{"formula": "single antimony atom on the (0001) face of ruthenium", "case": "no reaction with the surface", "xc": "DFT-PBEsol", "remark": "the same calculation in r2SCAN+rVV10 missed its lab check", "binding energy against the free atom (positive if bound) [eV]": 4.91}
{"formula": "single Pd adatom on hydroxylated α-Al2O3(0001), with 15.3 bridging OH per nm²", "case": "no reaction with the surface", "xc": "DFT-PBEsol", "remark": "the same calculation in r2SCAN+rVV10 missed its lab check", "binding energy against the free atom (positive if bound) [eV]": 1.33}
{"formula": "single Mo adatom on Si(100)-(2×1), with one OH and one H on each dimer, and every OH on the same side of the row", "case": "reacted surface configurations included", "xc": "rev-vdW-DF2", "remark": "the same calculation in r2SCAN+rVV10 missed its lab check; an atom lies within the surface; it reacts with the surface, and a lower structure may well be missing", "binding energy against the free atom (positive if bound) [eV]": 3.51}
{"formula": "Ir/TiN(100) (single adatom, bare surface)", "case": "no reaction with the surface", "xc": "RPBE", "remark": "the same calculation in r2SCAN+rVV10 missed its lab check", "binding energy against the free atom (positive if bound) [eV]": 3.90}
{"formula": "isolated Au adatom on the clean p(2×2) buckled-dimer Ge(100) surface", "case": "no reaction with the surface", "xc": "rev-vdW-DF2", "remark": "the same calculation in r2SCAN+rVV10 missed its lab check; may include a change of the surface itself", "binding energy against the free atom (positive if bound) [eV]": 2.74}
{"formula": "lone copper adatom on monolayer MoS2", "case": "no reaction with the surface", "xc": "HSE06+D3(BJ)//r2SCAN+rVV10", "remark": "the same calculation in r2SCAN+rVV10 missed its lab check", "binding energy against the free atom (positive if bound) [eV]": 1.46}
{"formula": "lone iron adatom on the bare (-111) facet of monoclinic-phase HfO2", "case": "no reaction with the surface", "xc": "HSE06+D3(BJ)//r2SCAN+rVV10", "remark": "the same calculation in r2SCAN+rVV10 missed its lab check; rests on an intact structure that is metastable against reacting with the surface", "binding energy against the free atom (positive if bound) [eV]": 1.69}
{"formula": "single In adatom on α-cristobalite SiO2(101) with 4.9 single silanols per nm²", "case": "no reaction with the surface", "xc": "HSE06+D3(BJ)//r2SCAN+rVV10", "remark": "the same calculation in r2SCAN+rVV10 missed its lab check", "binding energy against the free atom (positive if bound) [eV]": 0.76}
{"formula": "single Ti adatom on θ-TaN(0001), with a full layer of NH in the places of the next N", "case": "reacted surface configurations included", "xc": "r2SCAN+rVV10", "remark": "this method missed its lab check; it reacts with the surface, and a lower structure may well be missing; the program warned about an electronic state; the slab's magnetism may be an artefact; an idealized termination", "binding energy against the free atom (positive if bound) [eV]": 6.57}
{"formula": "a single Ru adatom on monolayer WSe2", "case": "unreacted with the surface", "xc": "r2SCAN+rVV10", "remark": "this method missed its lab check", "binding energy against the free atom (positive if bound) [eV]": 2.16}
{"formula": "single indium atom on the (110) face of molybdenum", "case": "no reaction with the surface", "xc": "r2SCAN+rVV10", "remark": "this method missed its lab check", "binding energy against the free atom (positive if bound) [eV]": 3.34}